Calculated properties

Q: What does r²SCAN give for orthorhombic La3HgN (space group Imma) (no spin)?
A: The bulk modulus B0 is 69 GPa.

Q: What does r²SCAN give for NaTl2WF6 (space group Fm-3m)?
A: The V/N is 15.9 A^3/atom.

Task: estimate the r²SCAN result for Li3FeN2 (space group Ibam).
Answer: maximum on-site magnetic moment 2.97 μB, magnetization 0.00 T and energy advantage of parallel spin alignment over the best alternative arrangement -741 meV per magnetic atom

Task: estimate the r²SCAN+U result for monoclinic LiNiRuO4 (space group P2/c).
Answer: V/N 10.6 A^3/atom

Q: What does r²SCAN+U+rVV10 give for monoclinic MnV3(OH)12 (space group Pc)?
A: The V/N is 8.2 A^3/atom.

Task: estimate the HSEsol result for orthorhombic TlLaSe2 (space group Amm2).
Answer: net spin moment 0.00 μ_B/atom

Q: What does r²SCAN give for tetragonal OsAlGe (space group P4mm)?
A: The ρ is 9.82 g/cc, the formation energy ΔEcp relative to the most competing phases is 133 meV atom⁻¹, the cohesive energy is 5.41 eV atom⁻¹ and the N(EF) is 0.31 per eV per atom.

Q: What does r²SCAN+U give for monoclinic MnVSiO5 (space group Cc)?
A: The net spin moment is 0.75 μ_B/atom.